Computed values

Task: estimate the r²SCAN, for the best-conducting or the mean polarisation result for SrMgAl2 in Cmcm, No. 63.
Answer: Epl of the lowest plasmon mode (best-conducting or average polarization) 11.41 eV